DFT results

## cubic Ti2Ni (space group Fd-3m, No. 227), Pt at the Ni position (Pt_Ni), site fraction 1/8
AM05 results
density of electronic states g(E) within roughly 0.4 eV on either side of the Fermi level: 1.411 states/eV per atom